Computed values

Calculations on the aqueous cleavage of the Si-O bond of SiF2-O in the ring SiF2O(SiH2O)3 (a cluster model of SiO2) by HF2⁻ (3 further explicit waters, etchant at 1 mol/L, associative path) with PBE0-D3(BJ)/SMD//B3LYP-D4 (remark: this method missed its lab check) yield a Gibbs free energy barrier at 25 °C (largest rise from the reactants or any preceding minimum) of 33.5 kJ/mol and a log10(k_Eyring/s⁻¹) per bond at 25 °C with 1 mol/L etchant of 6.9. With ωB97M-V//ωB97X-D3(BJ), we obtain for gas-phase cleavage of RhF2(OH)⁺ into RhF2 and OH with charge retention on OH (remark: not checked against measurements; a ground state's spin is unsure) a ΔE_diss(0 K) of 4.13 eV. Calculations on gaseous CH2=C=CH2⁺ (doublet, cation of: allene) with ωB97X-D3(BJ) yield a ZPE correction of 1.440 eV, a lowest harmonic vibrational frequency of 325 1/cm and a largest harmonic wavenumber of 3204 1/cm. With r2SCAN+rVV10 on r2SCAN geometries, we obtain for an excess Li atom in non-crystalline InGaZnO4 (charge +1, mean over cells) (remark: not checked against measurements; a learned potential made the glass) an energy barrier to migrate 10 Å from the most stable site of 1.53 eV. Calculations on a pair made of F on the O site and a F interstitial in monoclinic zirconium(IV) oxide in P21/c (charge 0, on the O site with 3 Zr at 2.05 to 2.16 Å, atom: F with 3 Zr at 2.20 to 2.35 Å, 1 F at 2.24 Å and 5 O at 2.39 to 2.63 Å, part of the defect) with r2SCAN yield a net Bader charge on F in the ground state of -0.80 e. With DD-RSH-CAM, we obtain for substitutional Zr in germanium-I (remark: an unsure finite-size correction; spin-orbit coupling matters here, and is left out; less sure for a partly filled d or f shell; a charge may not be stable; this method missed its lab check) a (-/0) CTL above the VBM of 0.67 eV and a (-/0) CTL below the CBM of 0.05 eV. With r2SCAN, we obtain for indium metal (In) in I4/mmm (body-centred tetragonal structure, in tension along [001], other stresses relaxed) (remark: in r2SCAN the structure is unstable, or nearly so, even before it's strained) a strain perpendicular to both the pulling direction and [100] at 1% axial extension of -0.4 %, a strain perpendicular to both the pulling direction and [100] at 2.5% axial extension of -1.0 %, a strain perpendicular to both the pulling direction and [100] at 5% axial extension of -1.9 %, a strain perpendicular to both the pulling direction and [100] at 7.5% axial extension of -2.7 %, a strain perpendicular to both the pulling direction and [100] at 10% axial extension of -3.4 % and a strain perpendicular to both the pulling direction and [100] at 12.5% axial extension of -4.0 %. With r2SCAN + transition-state theory with a kT/h prefactor, we obtain for regular aluminum-oxygen bond near the interface of amorphous ZrO2 on amorphous Al2O3 (1.0 Å into the amorphous Al2O3 from interface 1, total charge 0, reaction: among the atoms of Al-O + HF, a step that breaks Zr-F, Zr-F, O-Al, O-H and Al-O and forms O-H, Al-F and Al-F) (remark: one path at one site in one model; a more direct path may be much lower; an end point may not be fully relaxed; not checked against measurements) a log10 of the ZPE-corrected forward rate constant in s⁻¹ at 125 °C of -5.3, a log10 of the ZPE-corrected forward rate constant in s⁻¹ at 400 °C of 2.4, a log10 of the ZPE-corrected reverse rate constant in s⁻¹ at 125 °C of -7.3 and a log10 of the ZPE-corrected reverse rate constant in s⁻¹ at 400 °C of 1.2. With optB88-vdW//r2SCAN+rVV10, we obtain for the reaction O-H* + Hf(NMe2)4 → O-Hf(NMe2)3* + HNMe2 (with further changes of bonds; Hf(NMe2)4 = tetrakis(dimethylamido)hafnium) on TiN(111) surface with a full O monolayer at bulk-continuation N sites, one in three O present as O-H (0.93 nm² cell) (remark: not checked against measurements; other bonds change too) a reaction energy to the fully separated products, referenced to the separated reactants of -3.23 eV. Calculations on an isolated pair of neutral Co and Tl atoms (lowest electronic state found, relative to the separate atoms) with scalar-relativistic LDA (remark: not checked against measurements; lacks spin-orbit coupling, which matters here) yield a two-body interaction energy at 1.6 Å separation of 10.32 eV, a two-body interaction energy at 1.8 Å separation of 2.319 eV, a two-body interaction energy at 2 Å separation of -0.888 eV, a two-body interaction energy at 2.2 Å separation of -2.155 eV and a two-body interaction energy at 2.4 Å separation of -2.664 eV. With rev-vdW-DF2, we obtain for an ordered monolayer of the amine C18H39N (R-NH2 → RNH2*, R = octadecyl) on alpha-phase Al2O3 with a clean exposed (0001) plane (5.11 molecules per nm², 1 per cell) (remark: not checked against measurements) a per-molecule reaction energy ΔEr (from the uncoated surface and gaseous reactant, ΔEr < 0 favorable) of -2.79 eV and a grafting energy per unit area from the vapour onto the ungrafted surface (negative = favourable) of -14.3 eV/nm². With a mean-field microkinetic model on r2SCAN+rVV10//rev-vdW-DF2 (worse than guessing on published processes), we obtain for thermal ALD of Rh on Rh(111) from RhF6, then N2H4 (doses: 10 Pa for 2 s then 100 Pa for 10 s, with 5 s purges) (remark: this model missed its lab check; saturation is unsure, as dense layers rebuild the surface; the slab's lower magnetic state isn't used; no growth of Rh; that may be false, as this functional puts deposition too far uphill) a net Rh growth per cycle at 100 °C of 0.00 atoms/nm².